We ran r²SCAN+rVV10 on CsRhP2S7 [C2] and found that its average atomic basin volume of cesium from Bader analysis is 37.1 Å³, its average atomic basin volume of rhodium from Bader analysis is 14.2 Å³, its average atomic basin volume of phosphorus from Bader analysis is 10.5 Å³ and its average atomic basin volume of sulfur from Bader analysis is 28.4 Å³. We ran HSE06 on RbAgZnSe2 [Cmme] and found that its calculated bandgap is 2.50 eV. We ran r2SCAN on Y2Rh2In intermetallic [C2/c] and found that its modulus of the indium nuclear quadrupole coupling e²Qq/h is 221 MHz and its highest NQR transition frequency for In is 36.8 MHz. We ran r2SCAN on CoIr intermetallic [Pmma] and found that its Co-site μ_spin magnitude (incl. SOC) is 1.97 μ_B and its Ir-site μ_spin magnitude (incl. SOC) is 0.37 μ_B. We ran r2SCAN on Mg3Pd4Ga2 intermetallic [P-3m1] and found that its palladium 4d occupation number per atom is 9.5, its occupied Pd 4d band center relative to the Fermi level is -3.45 eV, its gallium 4s occupation number per atom is 1.3, its occupied Ga 4s band center relative to the Fermi level is -6.92 eV, its gallium 4p occupation number per atom is 2.7 and its occupied Ga 4p band center relative to the Fermi level is -3.42 eV. When SrVAsO6 [P-31c] is calculated with r²SCAN shifted to the HSE06 gap, the n_o(589 nm) is 2.26 and the refractive index along the c axis at 589 nm is 2.08. We ran r2SCAN on scandium gallium nitride (Sc3GaN) [Pm-3m] and found that its spectral position of the reflectivity minimum is 540 nm and its reflectivity at the dip wavelength is 45 %. When BaMo2O2(P2O7)2 [P2_1/c] is calculated with HSE06, the magnitude of the largest Mo magnetic moment within atomic spheres is 0.42 μ_B.